At the DFT (r2SCAN) level, CsCl-type CoSi (-3% biaxial strain in the (001) plane) (remark: doubtful) shows an elastic strain energy of 11.83 meV/atom and a direction-averaged in-plane stress σ_ip (positive for tension) of -2.866 GPa. At the PET-MAD-S 1.6 (machine-learned potential) level, Li2CaAg2As2 (space group R-3m) (remark: without LO-TO splitting) shows a highest Γ-point phonon frequency of 361 1/cm. At the WC level, NaLiCuF6 (space group P-31c) shows a calculated band gap of 0.00 eV. According to DFT (PBEsol), KLaTi2O6 (space group P4/mmm) has a heat of formation of -3.19 eV per atom. According to hybrid DFT (HSE06), Sr6In2O (space group Fm-3m) has a softest optical mode frequency at q = 0 (negative if unstable) of -32.40 1/cm. According to PBEsol+D3(BJ), MgHg5Te6 (space group P3m1) (+0.5% uniaxial strain along [11-20]) has a cell volume per atom of 32.6 Å³/atom. According to MACE-MPA-0 (machine-learned potential), CuHgTlTe3 (space group Cm) has a polycrystalline shear modulus in the Voigt-Reuss-Hill approximation of 12.29 GPa, a VRH Young's modulus of 33.19 GPa, a Poisson's ratio (Voigt–Reuss–Hill average) of 0.351, a longitudinal wave velocity of the polycrystalline aggregate of 2.769 km/s, a speed of sound (shear waves, polycrystal) of 1.327 km/s and a Θ_D (elastic) of 137.4 K. At the DFT (PBEsol) level, Fe4CoPb2 (space group R-3m) shows a heat of formation of 0.36 eV per atom. At the DFT (r2SCAN) level, Mg6NiGa2 (space group P-62m) shows a polycrystalline shear modulus in the Voigt-Reuss-Hill approximation of 30.54 GPa, a VRH Young's modulus of 77.21 GPa, a stiffness matrix element C11 of 106.0 GPa, a stiffness matrix element C12 of 37.28 GPa, a stiffness matrix element C13 of 37.38 GPa and a stiffness matrix element C33 of 66.91 GPa. At the MACE-MPA-0 (machine-learned potential) level, Zr3SiO (space group Cmcm) shows a polycrystalline shear modulus in the Voigt-Reuss-Hill approximation of 82.82 GPa, a VRH Young's modulus of 210.4 GPa, a Poisson's ratio (Voigt–Reuss–Hill average) of 0.270, a longitudinal wave velocity of the polycrystalline aggregate of 6.447 km/s, a speed of sound (shear waves, polycrystal) of 3.618 km/s and a Θ_D (elastic) of 469.2 K. At the hybrid DFT (HSE06) level, La2YBiO4Te2 (space group Amm2) (-3% uniaxial strain along [010], other dimensions held) shows a calculated band gap of 1.77 eV. According to DFT (PBEsol), BaVCoP2 (space group I-4m2) (at 1.5 GPa) has a density of states within about 0.2 eV of the Fermi energy of 0.879 states/eV per atom, a spin polarization near E_F of 30.33 % and a largest local magnetic moment (spin contribution) of 0.366 Bohr magnetons. According to PBEsol+SOC, Co7Pt (space group Fm-3m) has a density of states within about 0.2 eV of the Fermi energy of 1.153 states/eV per atom, a largest local magnetic moment (spin contribution) of 1.764 Bohr magnetons and a magnitude of the largest atomic orbital magnetic moment of 0.077 Bohr magnetons. At the DFT (r2SCAN) level, C11b Ti2Pd (+1.5% uniaxial strain along [001], other dimensions held) shows a calculated band gap of 0.00 eV. According to hybrid DFT (HSE06), Ge6H18F2N2Pd (space group C2/m) has a calculated band gap of 4.07 eV. At the DFT (r2SCAN) level, Ni3Ag6Sn2Bi (space group P3m1) (on the lattice of Ni3Cu6Sn2Bi) shows an average nearest-neighbor distance of 2.550 angstrom and an average first-shell bond length around the Ag site of 2.733 angstrom. According to PBEsol+SOC, Os2CoGe (space group F-43m) has a total magnetic moment per atom of 0.42 Bohr magnetons per atom. According to DFT (r2SCAN), MgCoNi3O8 (space group R-3m) has a stiffness matrix element C33 of 124.6 GPa, a stiffness matrix element C44 of 36.41 GPa, a Poisson's ratio (Voigt–Reuss–Hill average) of 0.264, a longitudinal wave velocity of the polycrystalline aggregate of 6.464 km/s, a speed of sound (shear waves, polycrystal) of 3.659 km/s and a Θ_D (elastic) of 562.1 K. At the hybrid DFT (HSE06) level, ordered Mg0.6Hg0.4S0.2Te0.8 (space group R3m) (+1% uniaxial strain along [1-100]) shows a calculated band gap of 1.12 eV. At the DFT (PBEsol) level, W3Pb (space group Pm-3n) (+1.5% biaxial strain in the (111) plane, other dimensions held) shows a density of states within about 0.2 eV of the Fermi energy of 0.595 states/eV per atom, an elastic strain energy of 12.00 meV/atom and a direction-averaged in-plane stress σ_ip (positive for tension) of 7.383 GPa. According to PBE0, RbCrSnSe4 (space group P1) (P1 order with 56% unlike pairs) has a calculated band gap of 1.85 eV. According to DFT (PBEsol), InAlB2P4 (space group P3m1) has a cell volume per atom of 16.7 Å³/atom. According to DFT (r2SCAN), BaZrPd2Sb2 (space group P-3m1) (-1.5% biaxial strain in the (0001) plane) has an ε_⊥ (normal to the (0001) plane) of 1.440 %. At the DFT (r2SCAN) level, SrSiF (space group R-3m) shows a speed of sound (shear waves, polycrystal) of 3.357 km/s and a Θ_D (elastic) of 407.4 K.